{"formula": "Zr5TiZn4", "sg": "P4/mmm", "xc": "PBEsol", "B0 [GPa]": 114}